monoclinic zirconium(IV) oxide (space group No. 14), Cl_O–La_Zr center, charge -1, spin 1/2, on the O site with 3 Zr at a mean 2.09 Å, about C1 symmetry, nucleus: Zr with 7 O at 2.05 to 2.28 Å, 5.57 Å from the atom with the most spin
functional: HSE06
remark: hardly checked against measurements for such a metal; the orbital term is left out, and may be large; the isotropic part lacks core polarization
b(⁹¹Zr) (axial hf coupling, A∥ = a + 2b): 0.29 MHz